{"formula": "CsDyCdTe3", "sg": "Cmcm", "xc": "r2SCAN+rVV10", "mean electron mass [electron masses]": 0.54}
{"formula": "Tl₂Ag₂ThTe₄", "sg": "C2/m", "xc": "r2SCAN+rVV10", "mean electron mass [electron masses]": 0.68}
{"formula": "CaAgVO₄", "sg": "Pnma", "xc": "DFT-r2SCAN", "mean electron mass [electron masses]": 1.70}
{"formula": "CsAlP₂Se₆S", "sg": "C2", "xc": "r2SCAN+rVV10", "mean electron mass [electron masses]": 0.70}
{"formula": "CoPO₄", "sg": "P2₁/c", "xc": "r2SCAN+U", "mean electron mass [electron masses]": 8.30}
{"formula": "BaCu₂Se₂", "sg": "I4/mmm", "xc": "DFT-r2SCAN", "mean electron mass [electron masses]": 0.32}
{"formula": "Zn₂PdCl₆", "sg": "C2/c", "xc": "r2SCAN+rVV10", "mean electron mass [electron masses]": 5.60}
{"formula": "CaAl₂Si₂O₇(OH)₂·H₂O", "sg": "Pnma", "xc": "DFT-r2SCAN", "mean electron mass [electron masses]": 0.47}
{"formula": "KCoAsO4", "sg": "R-3", "xc": "r2SCAN+U", "mean electron mass [electron masses]": 0.47}
{"formula": "PdIn₆Ga₂O₈", "sg": "Fm-3m", "xc": "DFT-r2SCAN", "mean electron mass [electron masses]": 0.19}
{"formula": "Ba₃P₂", "sg": "I-42d", "xc": "r2SCAN+rVV10", "mean electron mass [electron masses]": 0.81}
{"formula": "Rb₂Ce₂USe₆", "sg": "C2/m", "xc": "r2SCAN+rVV10", "mean electron mass [electron masses]": 21.00}
{"formula": "AgInBr4", "sg": "P-42c", "xc": "r2SCAN+rVV10", "mean electron mass [electron masses]": 0.42}
{"formula": "AlNbO₄", "sg": "I4₁md", "xc": "DFT-r2SCAN", "mean electron mass [electron masses]": 1.90}
{"formula": "TlPuO₂(CO₃)", "sg": "P6₃/mmc", "xc": "DFT-r2SCAN", "mean electron mass [electron masses]": 11.00}
{"formula": "cubic K₂PtBr₆", "sg": "Fm-3m", "xc": "r2SCAN+rVV10", "mean electron mass [electron masses]": 0.45}